DFT results

TiSi (space group Cmmm, orthorhombic), (010)-oriented surface, 4.1 Å film by GGA-PBEsol => surface energy 1.25 J/m²
BaMn2Sb2 (space group I4/mmm, tetragonal), (101)-oriented surface, 8.4 Å film by SevenNet-l3i5 (machine-learned potential) (remark: not the ground state) => surface energy 0.38 J/m²
B31 NiSi, (100)-oriented surface, 10.2 Å film by vdW-DF-cx (remark: doubtful: it includes the strain energy of another functional's geometry) => surface energy 2.55 J/m²
LaAgSb2 (space group P4/nmm), (100) surface, 4.4 Å film by GGA-PBEsol => surface energy 0.93 J/m²
Ga2S3 (space group R-3c, rhombohedral), (11-20)-oriented surface, 12.4 Å film by PET-MAD-S 1.6+D3(BJ) (machine-learned potential) => surface energy 0.39 J/m²
MgGaN (space group P4/nmm, tetragonal), (100)-oriented surface, 6.3 Å film by GGA-PBEsol => surface energy 1.41 J/m²
TiAl4 (space group R-3m, rhombohedral), (11-20)-oriented surface, 8.8 Å film by PW91 (remark: doubtful: it includes the strain energy of another functional's geometry) => surface energy 1.17 J/m²
ordered GaP0.4As0.6 (space group Imm2, orthorhombic), (100)-oriented surface, 3.9 Å film by GGA-PBE (remark: doubtful: it includes the strain energy of another functional's geometry) => surface energy 0.52 J/m²
Mg2Zn (space group C2/c), (001) surface, 12.4 Å film by LDA (remark: doubtful: it includes the strain energy of another functional's geometry) => surface energy 0.67 J/m²
CsCl-type CoAl, (110)-oriented surface, 4.0 Å film by GGA-PBEsol => surface energy 2.54 J/m²
Ge (space group P6_3/mmc, hexagonal), (0001)-oriented surface, 12.4 Å film by r2SCAN+SOC (remark: doubtful: it includes the strain energy of another functional's geometry) => surface energy 0.32 J/m²; vs observed: Ge (Fd-3m): surface energy 1.06 J/m² ({111} implied)
ordered CdSe0.8Te0.2 (space group I-4m2, tetragonal), (100)-oriented surface, 8.9 Å film by MACE-MPA-0 (machine-learned potential) => surface energy 0.23 J/m²
matlockite-type BaFI, (100)-oriented surface, 11.5 Å film by PET-MAD-S 1.6 (machine-learned potential) => surface energy 0.39 J/m²
GaAl2PAs2 (space group P3m1), (11-20) surface, 5.9 Å film by SevenNet-l3i5 (machine-learned potential) => surface energy 0.73 J/m²
S (space group Pm-3m), (001) surface, 20.3 Å film by r²SCAN (remark: doubtful: it includes the strain energy of another functional's geometry) => surface energy -0.14 J/m²
ordered Hg0.5Zn0.5Se (space group P3m1, trigonal), (11-20)-oriented surface, 4.1 Å film by PET-OMAD-S (machine-learned potential) => surface energy 0.19 J/m²
In3Al2P3As2 (space group Cm, monoclinic), (010)-oriented surface, 4.1 Å film by GGA-PBEsol => surface energy 0.60 J/m²
Ni2MnGa (space group I4/mmm, tetragonal), (100)-oriented surface, 3.8 Å film by MACE-MPA-0 (machine-learned potential) => surface energy 1.65 J/m²
CdHgS2 (space group P3m1), (11-20) surface, 6.2 Å film by GGA-PBEsol => surface energy 0.33 J/m²
Ga2AlAs2Sb (space group Imm2), (100) surface, 8.4 Å film by PET-OMAD-S (machine-learned potential) => surface energy 0.61 J/m²
ilmenite-type MgGeO3 (space group R-3, rhombohedral), (11-20)-oriented surface, 7.4 Å film by LDA => surface energy 1.75 J/m²
Ti3MoN2 (space group Imm2, orthorhombic), (010)-oriented surface, 4.2 Å film by GGA-PBE => surface energy 1.80 J/m²
Ca2N (space group R-3m, rhombohedral), (11-20)-oriented surface, 8.9 Å film by GGA-PBEsol => surface energy 0.90 J/m²
δ-AuSn (space group P6_3/mmc, hexagonal), (11-20)-oriented surface, 8.6 Å film by PW91 (remark: doubtful: it includes the strain energy of another functional's geometry) => surface energy 0.55 J/m²